{"formula": "bare Au(111) substrate", "case": "ordered monolayer of the carboxylic acid C13H23F3O2 (R-COOH → RCOO* + ½ H2, R = 12,12,12-trifluorododecyl), surface density 4.58 molecules per nm², 1 in each cell", "xc": "optB88-vdW on rev-vdW-DF2 geometries", "remark": "not checked against measurements; noisy by about 0.05 eV; without the herringbone reconstruction", "work function of the uncoated surface [eV]": 5.46}
{"formula": "bare Al(111)", "case": "ordered monolayer of the amine C6H7N (R-NH2 → RNH2*, R = phenyl), 4.15 molecules per nm², 2 per cell", "xc": "rev-vdW-DF2", "remark": "not checked against measurements", "work function of the uncoated surface [eV]": 4.23}